a-InGaZnO (In:Ga:Zn = 1:3:6), O atom (bonded to 1 In, 1 Ga and 1 Zn; 3.31 Å from the defect) at an O vacancy (charge 0; the missing O was bonded to 1 Ga and 3 Zn; nearest metals Ga at 1.6 Å, Zn at 1.6 Å, Zn at 1.9 Å, Zn at 2.5 Å and Zn at 3.3 Å) | LAK on r2SCAN geometries (remark: such values missed their lab check; a learned potential made the glass) | ¹⁷O QCC (C_Q): 4.93 MHz
In2O3 with an amorphous structure, O atom (bonded to 3 In at 2.04 to 2.14 Å), defect-free, melt-quenched sample 3 | LAK on r2SCAN geometries (remark: such values missed their lab check; a learned potential made the glass) | ¹⁷O QCC (C_Q): 4.67 MHz